First-principles data

Compound; Symmetry; Method; Result
MgCd3Te4; I-42m; DFT-r2SCAN; "shear modulus (Hill average) 13.93 GPa; Young's modulus (Hill average) 37.44 GPa; elastic constant C11 51.10 GPa; elastic constant C12 34.37 GPa; elastic constant C13 34.30 GPa"
trigonal Ti4Ga2CN; P-3m1; DFT-PBEsol; "shear modulus (Hill average) 116.1 GPa; Young's modulus (Hill average) 280.0 GPa; elastic constant C11 309.7 GPa; elastic constant C12 68.39 GPa; elastic constant C13 96.11 GPa; elastic constant C33 285.4 GPa"